We ran PBEsol on r²SCAN+rVV10 geometries on a shorted FeCAP made of (001)-oriented Pca21 Hf<sub>0.5</sub>Zr<sub>0.5</sub>O<sub>2</sub> and (111)-oriented, titanium-terminated TiN electrodes (8 cation planes thick, ordered alloy, rock-salt TiN strained to fit the film, abrupt single-domain model, polarization counted from cubic fluorite, with 1/2 H added for each outermost cation at its top interface) (remark: not checked against measurements; such voltages were far off in lab checks, mostly with the wrong sign) and found that its top-minus-bottom electron barrier asymmetry at D = 0, expressed as a voltage is 0.49 V.